First-principles data

When HgAg2SiSTe3 (space group Cm) is calculated with SevenNet-0 (machine-learned potential), the bulk modulus K is 20 GPa.
We ran HSE06 on TlOsBr6 (space group R-3m) (uniaxial strain ∥ [11-20]: -0.75%) and found that its theoretical energy gap is 1.42 eV.
When MgTi3N (space group Pm-3m) is calculated with MS0, the formation enthalpy is -0.72 eV/atom.
When AlY3N (space group Pm-3m) is calculated with PET-OMat-S (machine-learned potential), the wavenumber of the lowest-lying optical phonon at the Brillouin zone centre (negative if imaginary) is 138.1 1/cm.